Within r2SCAN, CuSe (space group Cmcm) (+1.5% uniaxial strain along [001]) is found to have a maximum first-shell Cu–neighbour separation r_max of 2.491 Å and a mean transverse normal strain of -0.172 %.
Within PBEsol, AlCu₂Ni (space group P2/m, no. 10) (biaxially strained by +1.2% in the (010) plane) is found to have a maximum first-shell Cu–neighbour separation r_max of 2.672 Å and a strain perpendicular to the (010) plane of -1.282 %.
Within PBE, AgCuNiSn (space group Pmm2, no. 25) (uniaxial [001] strain of +3%) is found to have a maximum first-shell Cu–neighbour separation r_max of 3.129 Å and a mean transverse normal strain of -0.959 %.
cesium tribromocuprate(II) (space group C222₁, no. 20) (biaxially strained by -1% in the (010) plane) was studied in r2SCAN, where its maximum first-shell Cu–neighbour separation r_max equals 2.523 Å and its strain perpendicular to the (010) plane equals 0.501 %.
Au3Cu4 (space group Imm2) was studied in PBEsol, where its maximum first-shell Cu–neighbour separation r_max equals 2.916 Å.
AgCuHgI₄ (space group P222, no. 16) (biaxially strained by +2.4% in the (100) plane) was studied in PBE, where its maximum first-shell Cu–neighbour separation r_max equals 2.638 Å and its strain perpendicular to the (100) plane equals -2.877 %.
AgCuSe₃Sn (space group Cm, no. 8) (uniaxial [100] strain of +1.5%) was studied in PBEsol, where its maximum first-shell Cu–neighbour separation r_max equals 2.428 Å and its mean transverse normal strain equals -0.476 %.
Within PBEsol, Cu₇InO₄ (space group P2/m, no. 10) is found to have a maximum first-shell Cu–neighbour separation r_max of 1.862 Å.
Within PBEsol, Ag₂CuSn (space group Pmn2₁, no. 31) is found to have a maximum first-shell Cu–neighbour separation r_max of 2.929 Å.
Au₄Cu₃PdSn₄ (space group C2/m, no. 12) (uniaxial [010] strain of +1.6%) was studied in PBE, where its maximum first-shell Cu–neighbour separation r_max equals 2.995 Å and its mean transverse normal strain equals -0.630 %.
Within r2SCAN+D3(BJ), CuO2 (space group Cmcm) (at 10 GPa) is found to have a maximum first-shell Cu–neighbour separation r_max of 1.999 Å and a volumetric strain of -5.718 %.
Within PBEsol, Al₄AuCu (space group Cccm, no. 66) (uniaxial [100] strain of +2.4%) is found to have a maximum first-shell Cu–neighbour separation r_max of 2.644 Å and a mean transverse normal strain of -0.837 %.